DFT results

With RPBE + defect scattering theory, we obtain for Zr3Al (Pm-3m) (remark: not checked against measurements) a residual resistivity per at.% excess Zr in the dilute limit, with Zr_Al antisite defects of 12.8 μΩ·cm and a residual resistivity per at.% excess Al in the dilute limit, with Al_Zr antisite defects of 32.4 μΩ·cm.